Computed values

1. VCo₅Pt₆ in Immm, No. 71: r2SCAN meta-GGA Fermi-level DOS projected onto V 3d orbitals (per eV per V atom) 0.74, Fermi-level DOS projected onto Co 3d orbitals (per eV per Co atom) 0.54, Fermi-level DOS projected onto Pt 5d orbitals (per eV per Pt atom) 0.21
2. YRuPtSi₂ in I4̄m2, No. 119: r2SCAN meta-GGA Fermi-level DOS projected onto Y 4d orbitals (per eV per Y atom) 0.61, Fermi-level DOS projected onto Ru 4d orbitals (per eV per Ru atom) 0.54, Fermi-level DOS projected onto Pt 5d orbitals (per eV per Pt atom) 0.18, Fermi-level DOS projected onto Si 3p orbitals (per eV per Si atom) 0.21
3. Ca3Zn8 in Immm: r2SCAN meta-GGA Fermi-level DOS projected onto Ca 3d orbitals (per eV per Ca atom) 0.70, Fermi-level DOS projected onto Zn 3d orbitals (per eV per Zn atom) 0.007
4. BaPtSi in P2₁3, No. 198: r2SCAN meta-GGA Fermi-level DOS projected onto Ba 5d orbitals (per eV per Ba atom) 0.20, Fermi-level DOS projected onto Pt 5d orbitals (per eV per Pt atom) 0.10, Fermi-level DOS projected onto Si 3p orbitals (per eV per Si atom) 0.24
5. ScCrRh₄Al₂ in P4/mmm, No. 123: r2SCAN meta-GGA Fermi-level DOS projected onto Sc 3d orbitals (per eV per Sc atom) 0.078, Fermi-level DOS projected onto Cr 3d orbitals (per eV per Cr atom) 1.39, Fermi-level DOS projected onto Rh 4d orbitals (per eV per Rh atom) 0.53, Fermi-level DOS projected onto Al 3p orbitals (per eV per Al atom) 0.097
6. Mo₅MnRh₆ in Cmmm, No. 65: r2SCAN meta-GGA Fermi-level DOS projected onto Mo 4d orbitals (per eV per Mo atom) 0.64, Fermi-level DOS projected onto Mn 3d orbitals (per eV per Mn atom) 0.40, Fermi-level DOS projected onto Rh 4d orbitals (per eV per Rh atom) 0.37
7. Ba2RhCu3Sb4 in P-4m2: r2SCAN meta-GGA Fermi-level DOS projected onto Ba 5d orbitals (per eV per Ba atom) 0.32, Fermi-level DOS projected onto Rh 4d orbitals (per eV per Rh atom) 0.83, Fermi-level DOS projected onto Cu 3d orbitals (per eV per Cu atom) 0.086, Fermi-level DOS projected onto Sb 5s orbitals (per eV per Sb atom) 0.034, Fermi-level DOS projected onto Sb 5p orbitals (per eV per Sb atom) 0.35
8. EuHg2 in P6/mmm: r2SCAN meta-GGA Fermi-level DOS projected onto Eu 5d orbitals (per eV per Eu atom) 0.82, Fermi-level DOS projected onto Eu 4f orbitals (per eV per Eu atom) 0.49, Fermi-level DOS projected onto Hg 5d orbitals (per eV per Hg atom) 0.011